Simulation summary

When electrons in Ba2CaWO6 (Fm-3m) is calculated with r²SCAN + spin-orbit coupling, the highest power factor normalised by the relaxation time at room temperature is 16 ×10¹⁰ W/(m K² s), the highest power factor normalised by the relaxation time at 600 K is 44 ×10¹⁰ W/(m K² s) and the highest power factor normalised by the relaxation time at 900 K is 62 ×10¹⁰ W/(m K² s).
When electrons in Ba3Zr2TiO9 (P-3m1) is calculated with r²SCAN + spin-orbit coupling, the Seebeck coefficient (1e+18 cm⁻³ doping, 900 K) is -760 μV/K, the Seebeck coefficient (1e+19 cm⁻³ doping, 900 K) is -562 μV/K, the Seebeck coefficient (1e+20 cm⁻³ doping, 900 K) is -365 μV/K and the Seebeck coefficient (1e+21 cm⁻³ doping, 900 K) is -174 μV/K.
When monoclinic BaAg2GeF8 (No. 10) is calculated with DFT-r2SCAN, the clamped-ion dielectric permittivity ε(∞) is 2.46, the ionic permittivity is 5.78, the real part of the refractive index is 1.57, the refractive index anisotropy (Δn) is 0.025, the below-gap reflectance is 0.049 and the αe is 14.4 Å³ per formula unit.
When CaAlAsO (P63mc) (at 600 K) is calculated with DFT-r2SCAN, the frequency at which the normalised accumulated lattice thermal conductivity for 100 nm crystallites reaches 50% is 94 cm-1 and the frequency at which the normalised accumulated lattice thermal conductivity for 100 nm crystallites reaches 90% is 186 cm-1.
When holes in ilmenite-type LiAsO3 (R-3) is calculated with r²SCAN + spin-orbit coupling, the Seebeck coefficient (1e+18 cm⁻³ doping, 300 K) is 808 μV/K, the Seebeck coefficient (1e+19 cm⁻³ doping, 300 K) is 610 μV/K, the Seebeck coefficient (1e+20 cm⁻³ doping, 300 K) is 412 μV/K and the Seebeck coefficient (1e+21 cm⁻³ doping, 300 K) is 217 μV/K.
When conduction electrons in orthorhombic MgIn2O4 (No. 74) is calculated with HSE06 + spin-orbit coupling, the Seebeck coefficient (1e+18 cm⁻³ doping, 600 K) is -411 μV/K, the Seebeck coefficient (1e+19 cm⁻³ doping, 600 K) is -220 μV/K and the Seebeck coefficient (1e+20 cm⁻³ doping, 600 K) is -74 μV/K.
When conduction electrons in rhombohedral Ba3W2O9 (No. 167) is calculated with r²SCAN + spin-orbit coupling (remark: The electrons are so heavy that they may hop rather than move in bands, which the calculation assumes), the highest power factor normalised by the relaxation time at room temperature is 9.1 ×10¹⁰ W/(m K² s), the highest power factor normalised by the relaxation time at 600 K is 8.5 ×10¹⁰ W/(m K² s) and the highest power factor normalised by the relaxation time at 900 K is 7.9 ×10¹⁰ W/(m K² s).
When rhombohedral Na2MoBr6 (No. 148) is calculated with r²SCAN+U+rVV10 (remark: without LO-TO splitting), the highest optical phonon frequency at Γ is 231 cm-1.
When conduction electrons in tetragonal Cu2BeSiTe4 (No. 121) is calculated with HSE06 + spin-orbit coupling, the maximum power factor divided by relaxation time at room temperature with a Seebeck coefficient magnitude of at least 100 μV/K is 4.3 ×10¹⁰ W/(m K² s) and the maximum power factor divided by relaxation time at 600 K with a Seebeck coefficient magnitude of at least 100 μV/K is 16 ×10¹⁰ W/(m K² s).
We ran DFT-r2SCAN on monoclinic NaYMgWO6 (No. 4) and found that its mean onsite force constant of the sodium atoms is 56 N/m, its mean onsite force constant of the yttrium atoms is 222 N/m, its mean onsite force constant of the magnesium atoms is 168 N/m, its mean onsite force constant of the tungsten atoms is 712 N/m and its mean onsite force constant of the oxygen atoms is 229 N/m.
We ran r²SCAN and r²SCAN+rVV10 on orthorhombic LaAuS2 (No. 58) and found that its static dielectric constant ε0 is 26.2.
When monoclinic Ca2V2O7 (No. 12) (300 K) is calculated with DFT-r2SCAN, the κL along a is 4.2 W/m·K, the κ_lat (b axis) is 3.3 W/m·K and the c-axis phonon thermal conductivity kph is 3.7 W/m·K.
When monoclinic Bi2NiMnO6 (No. 15) is calculated with r²SCAN+U, the average Bi vibrational frequency ωav is 99 cm-1, the average Ni vibrational frequency ωav is 221 cm-1, the average Mn vibrational frequency ωav is 336 cm-1 and the average O vibrational frequency ωav is 398 cm-1.
When monoclinic Nb2O5 (No. 11) (300 K) is calculated with r²SCAN+rVV10, the κL along a is 5.6 W/m·K, the κ_lat (b axis) is 11 W/m·K and the c-axis phonon thermal conductivity kph is 2.0 W/m·K. Measurements on Nb2O5 (amorphous) find a thermal conductivity of 1 W/(m K) (film, 298 K, before heating, picosecond thermoreflectance) and a thermal conductivity of 1.1 W/(m K) (film, 298 K, after heating to 500 C, picosecond thermoreflectance).
We ran r²SCAN + spin-orbit coupling on orthorhombic BaPtS2 (No. 63) (remark: The undoped crystal's own electrons and holes change the coefficient by 10 μV/K or more up to 10¹⁹ per cm³ at 300 K, up to 10²⁰ at 600 K and up to 10²⁰ at 900 K, and the second set's often at heavier doping and lower temperature too. Those values, of which some even have their sign reversed, hang on the gap, and on giving electrons and holes the same relaxation time. r2SCAN usually makes a gap too narrow. HSE06 gives these bands a gap of 0.92 eV) and found that its number density of carriers of each sign without doping at room temperature is 9.5e+17 per cm³, its number density of carriers of each sign without doping at 600 K is 2.3e+19 per cm³ and its number density of carriers of each sign without doping at 900 K is 8.9e+19 per cm³.
When rhombohedral In7Te10 (No. 155) is calculated with r²SCAN and r²SCAN+rVV10, the clamped-ion dielectric permittivity ε(∞) is 8.42, the ionic permittivity is 3.65, the real part of the refractive index is 2.90, the refractive index anisotropy (Δn) is 0.111, the below-gap reflectance is 0.238 and the αe is 105 Å³ per formula unit.
We ran DFT-r2SCAN on tetragonal Hf2RuPdSb2 (No. 122) (600 K) and found that its 50% quantile of the κL-weighted phonon frequency distribution is 58 cm-1 and its 90% quantile of the κL-weighted phonon frequency distribution is 126 cm-1.
When BiCuO2 (C2/m) is calculated with DFT-r2SCAN, the minimum Cu–O interatomic distance is 1.80 Å and the minimum Bi–O interatomic distance is 2.16 Å.
We ran DFT-r2SCAN on Na4WO5 (P-1) and found that its mean onsite force constant of the sodium atoms is 74 N/m, its mean onsite force constant of the tungsten atoms is 662 N/m and its mean onsite force constant of the oxygen atoms is 213 N/m.
When monoclinic Hg2CdS3 (No. 9) is calculated with HSE06 + spin-orbit coupling, the 600 K conductivity-to-relaxation-time ratio (undoped) is 0.00061 ×10¹⁸ per Ω m s and the 900 K conductivity-to-relaxation-time ratio (undoped) is 0.023 ×10¹⁸ per Ω m s.
When SrCaF4 (I41/amd) (at 300 K) is calculated with DFT-r2SCAN, the 50% quantile of the κL-weighted phonon frequency distribution is 72 cm-1 and the 90% quantile of the κL-weighted phonon frequency distribution is 228 cm-1.
When Cu2TiAl (Fm-3m) is calculated with DFT-r2SCAN, the Drude plasma frequency is 4.9 eV, the root-mean-square Fermi velocity is 0.55 ×10⁶ m/s, the ħω_ln is 17 meV, the λ-weighted rms phonon frequency √⟨ω²⟩ is 21 meV, the λ⟨ω²⟩ is 130 meV² and the phonon energy ħω where cumulative λ(ω) reaches λ/2 is 14 meV.
When monoclinic CaLaFeTiO6 (No. 7) is calculated with r²SCAN+U and HSE06 (remark: signs depend on the cell's orientation), the d31 coefficient is -0.4 pC/N, the d32 coefficient is -0.2 pC/N, the d33 coefficient is 1.1 pC/N and the d35 coefficient is -0.5 pC/N.
We ran DFT-r2SCAN on chalcopyrite MgSiN2 (I-42d) (at 600 K) and found that its percentage ratio of third-order to harmonic forces under classical thermal sampling is 18, its % of heat-carrying phonon scattering from 4ph processes is 5 and its off-diagonal contribution to lattice thermal conductivity in percent is 2.
We ran DFT-r2SCAN on monoclinic ScOF (600 K) and found that its frequency at which the normalised accumulated lattice thermal conductivity for 100 nm crystallites reaches 50% is 141 cm-1 and its frequency at which the normalised accumulated lattice thermal conductivity for 100 nm crystallites reaches 90% is 469 cm-1.
When tetragonal AgZn2GaO4 (No. 121) is calculated with HSE06 + spin-orbit coupling, the 900 K conductivity-to-relaxation-time ratio (undoped) is 0.00074 ×10¹⁸ per Ω m s.
When InGa2N3 (Cmc21) is calculated with DFT-r2SCAN, the largest longitudinal component of the piezoelectric stress tensor in any direction is 1.07 C/m², the highest longitudinal piezoelectric charge constant d is 4.7 pC/N, the max. piezo charge constant d (shear mode) is 6.4 pC/N, the absolute value of the hydrostatic piezoelectric modulus dh is 0.2 pC/N, the longitudinal piezoelectric g constant maximised over direction is 41.0 mV m/N and the maximum thickness-mode electromechanical coupling coefficient k_t² is 3.2 %.
We ran r²SCAN+U on monoclinic CuFeAsO6 (No. 15) and found that its specific heat at constant volume at 298 K is 0.550 J/(g K).
When conduction electrons in tetragonal AlAsO4 (No. 82) is calculated with r²SCAN + spin-orbit coupling, the Seebeck coefficient (1e+18 cm⁻³ doping, 900 K) is -562 μV/K, the Seebeck coefficient (1e+19 cm⁻³ doping, 900 K) is -365 μV/K and the Seebeck coefficient (1e+20 cm⁻³ doping, 900 K) is -179 μV/K.
We ran r²SCAN and r²SCAN+rVV10 on monoclinic BaSr2CaTe4 (No. 10) and found that its clamped-ion dielectric permittivity ε(∞) is 5.54, its ionic permittivity is 5.90, its real part of the refractive index is 2.35, its refractive index anisotropy (Δn) is 0.006, its below-gap reflectance is 0.163 and its αe is 43.0 Å³ per formula unit.
We ran HSE06 + spin-orbit coupling on holes in CdSbS2Br (C2/m) and found that its highest power factor normalised by the relaxation time at room temperature is 14 ×10¹⁰ W/(m K² s), its highest power factor normalised by the relaxation time at 600 K is 24 ×10¹⁰ W/(m K² s) and its highest power factor normalised by the relaxation time at 900 K is 36 ×10¹⁰ W/(m K² s).
When conduction electrons in laurionite-type Sr(OH)I is calculated with HSE06 + spin-orbit coupling, the Seebeck coefficient (1e+18 cm⁻³ doping, 300 K) is -343 μV/K, the Seebeck coefficient (1e+19 cm⁻³ doping, 300 K) is -159 μV/K and the Seebeck coefficient (1e+20 cm⁻³ doping, 300 K) is -45 μV/K.